non-crystalline In–Ga–Zn oxide with [In]:[Ga]:[Zn] = 1:2:1, O atom (bonded to 1 In and 2 Ga; 3.81 Å from the defect) at interstitial H (charge -1; as a hydroxyl; nearest metals In at 2.7 Å, In at 2.9 Å, Ga at 3.1 Å, Ga at 3.2 Å and In at 3.2 Å) by r²SCAN (remark: not checked against measurements; a learned potential made the glass; metals trap two of the electrons, and in HSE06 such forms are almost never as stable as charge +1; includes a lasting rearrangement of the glass; without the cell's charged background, about 0.2 eV higher per unit of positive charge; with the core hole its sign may differ) => ΔE$_{B}$(O 1s, initial state) with respect to the pristine-film O average 0.19 eV, initial-state oxygen 1s core-electron binding energy minus that of the same atom without the defect -0.09 eV
a-Ga-Zn-O (cation ratio Ga:Zn = 2:1), O atom (neighbours Ga at 1.84 Å (which has 4 O), Zn at 1.92 Å (5 O), Zn at 2.02 Å (4 O), Zn at 2.18 Å (4 O)), defect-free, quenched sample 6 by r²SCAN (remark: not checked against measurements; a learned potential made the glass) => ΔE$_{B}$(O 1s, initial state) with respect to the pristine-film O average -0.17 eV
amorphous In-Ga oxide (In:Ga = 2:1), O atom (bonded to 1 In and 2 Ga; 2.75 Å from the defect) at an O vacancy (charge 0; the missing O was bonded to 1 In and 2 Ga; nearest metals In at 1.5 Å, Ga at 1.9 Å, In at 3.2 Å, Ga at 3.2 Å and Ga at 3.4 Å) by r²SCAN (remark: not checked against measurements; a learned potential made the glass; includes a lasting rearrangement of the glass; with the core hole its sign may differ) => ΔE$_{B}$(O 1s, initial state) with respect to the pristine-film O average -0.42 eV, initial-state oxygen 1s core-electron binding energy minus that of the same atom without the defect 0.23 eV
a-In-Zn-O (cation ratio In:Zn = 2:1), O atom (bonded to 3 In and 1 Zn; 3.17 Å from the defect) at an O vacancy holding one H (charge -1; as H on metal; the missing O was bonded to 2 In and 2 Zn; nearest metals Zn at 2.1 Å, Zn at 2.2 Å, In at 2.5 Å, In at 2.5 Å and In at 3.2 Å) by r²SCAN (remark: not checked against measurements; a learned potential made the glass; the structure isn't a minimum in HSE06; it may ionize in a larger cell; metals trap two of the electrons, and in HSE06 such forms are almost never as stable as charge +1; includes a lasting rearrangement of the glass; without the cell's charged background, about 0.2 eV higher per unit of positive charge; with the core hole its sign may differ) => ΔE$_{B}$(O 1s, initial state) with respect to the pristine-film O average 0.26 eV, initial-state oxygen 1s core-electron binding energy minus that of the same atom without the defect -0.08 eV
non-crystalline In–Ga–Zn oxide with [In]:[Ga]:[Zn] = 2:1:3, O atom (bonded to 2 In and 2 Zn; 2.68 Å from the defect) at an O vacancy (charge 0; the missing O was bonded to 2 In and 2 Zn; nearest metals In at 1.6 Å, Zn at 1.8 Å, In at 2.3 Å, Zn at 2.5 Å and Zn at 3.4 Å) by r²SCAN (remark: not checked against measurements; a learned potential made the glass; with the core hole its sign may differ) => ΔE$_{B}$(O 1s, initial state) with respect to the pristine-film O average 0.51 eV, initial-state oxygen 1s core-electron binding energy minus that of the same atom without the defect 0.45 eV
amorphous Ga-Zn oxide (Ga:Zn = 1:2), O atom (bonded to 4 Zn; to 3 Zn without the defect; 3.85 Å from the defect) at interstitial H (charge -1; as a hydroxyl; nearest metals Ga at 2.3 Å, Ga at 2.5 Å, Ga at 2.5 Å, Zn at 3.0 Å and Zn at 3.5 Å) by r²SCAN (remark: not checked against measurements; a learned potential made the glass; metals trap two of the electrons, and in HSE06 such forms are almost never as stable as charge +1; without the cell's charged background, about 0.2 eV higher per unit of positive charge; with the core hole its sign may differ) => ΔE$_{B}$(O 1s, initial state) with respect to the pristine-film O average -0.54 eV, initial-state oxygen 1s core-electron binding energy minus that of the same atom without the defect 0.15 eV
a-In-Zn-O (cation ratio In:Zn = 1:3), O atom (bonded to 1 In and 3 Zn; 2.85 Å from the defect) at an O vacancy (charge +2; the missing O was bonded to 1 In and 2 Zn; nearest metals Zn at 2.2 Å, In at 2.2 Å, Zn at 2.2 Å, Zn at 2.5 Å and Zn at 2.8 Å) by r²SCAN (remark: not checked against measurements; a learned potential made the glass; without the cell's charged background, about 0.2 eV higher per unit of positive charge; with the core hole its sign may differ) => ΔE$_{B}$(O 1s, initial state) with respect to the pristine-film O average 0.13 eV, initial-state oxygen 1s core-electron binding energy minus that of the same atom without the defect 0.37 eV
a-In-Ga-O (cation ratio In:Ga = 1:5), O atom (bonded to 2 Ga; to 1 In and 2 Ga without the defect; 3.68 Å from the defect) at interstitial H (charge +1; as a hydroxyl; nearest metals Ga at 2.4 Å, Ga at 2.5 Å, Ga at 2.7 Å, Ga at 2.7 Å and In at 3.5 Å) by r²SCAN (remark: not checked against measurements; a learned potential made the glass; includes a lasting rearrangement of the glass; without the cell's charged background, about 0.2 eV higher per unit of positive charge; with the core hole its sign may differ) => ΔE$_{B}$(O 1s, initial state) with respect to the pristine-film O average -0.41 eV, initial-state oxygen 1s core-electron binding energy minus that of the same atom without the defect -0.66 eV
a-Ga-Zn-O (cation ratio Ga:Zn = 1:5), O atom (bonded to 4 Zn; 3.95 Å from the defect) at an O vacancy holding one H (charge -1; as H on metal; the missing O was bonded to 1 Ga and 3 Zn; nearest metals Ga at 1.6 Å, Zn at 1.7 Å, Zn at 2.1 Å, Zn at 2.2 Å and Zn at 3.0 Å) by r²SCAN (remark: not checked against measurements; a learned potential made the glass; it may ionize in a larger cell; metals trap two of the electrons, and in HSE06 such forms are almost never as stable as charge +1; without the cell's charged background, about 0.2 eV higher per unit of positive charge; with the core hole its sign may differ) => ΔE$_{B}$(O 1s, initial state) with respect to the pristine-film O average 0.01 eV, initial-state oxygen 1s core-electron binding energy minus that of the same atom without the defect -0.10 eV
non-crystalline In–Ga–Zn oxide with [In]:[Ga]:[Zn] = 3:2:1, O atom (bonded to 3 In and 1 Ga; 2.86 Å from the defect) at an O vacancy holding two H (charge +2; as one H on metal and a hydroxyl; the missing O was bonded to 2 In and 1 Ga; nearest metals In at 2.0 Å, In at 2.1 Å, Ga at 2.8 Å, Ga at 3.0 Å and Ga at 3.4 Å) by r²SCAN (remark: not checked against measurements; a learned potential made the glass; without the cell's charged background, about 0.2 eV higher per unit of positive charge; with the core hole its sign may differ) => ΔE$_{B}$(O 1s, initial state) with respect to the pristine-film O average 0.52 eV, initial-state oxygen 1s core-electron binding energy minus that of the same atom without the defect 0.49 eV
non-crystalline InGaZnO$_{4}$ formed by cooling at 3 kelvin per picosecond, O atom (bonded to 2 In and 2 Ga; 3.66 Å from the defect) at an O vacancy (charge +2; the missing O was bonded to 1 In, 1 Ga and 1 Zn; nearest metals In at 2.1 Å, Ga at 2.4 Å, Zn at 2.7 Å, Ga at 3.6 Å and Ga at 3.7 Å) by r²SCAN (remark: not checked against measurements; a learned potential made the glass; includes a lasting rearrangement of the glass; without the cell's charged background, about 0.2 eV higher per unit of positive charge; with the core hole its sign may differ) => ΔE$_{B}$(O 1s, initial state) with respect to the pristine-film O average 0.37 eV, initial-state oxygen 1s core-electron binding energy minus that of the same atom without the defect -0.35 eV
non-crystalline In–Ga–Zn oxide with [In]:[Ga]:[Zn] = 3:1:1, O atom (bonded to 1 In and 2 Ga; 3.95 Å from the defect) at an O vacancy with one H 2.2 Å away (charge -1; as H on metal; the missing O was bonded to 4 In; the metals nearest to the vacant site are In at 1.8 Å, In at 2.0 Å, In at 2.4 Å, In at 2.6 Å and In at 3.7 Å) by r²SCAN (remark: not checked against measurements; a learned potential made the glass; it may ionize in a larger cell; metals trap two of the electrons, and in HSE06 such forms are almost never as stable as charge +1; without the cell's charged background, about 0.2 eV higher per unit of positive charge; with the core hole its sign may differ) => ΔE$_{B}$(O 1s, initial state) with respect to the pristine-film O average -0.05 eV, initial-state oxygen 1s core-electron binding energy minus that of the same atom without the defect -0.08 eV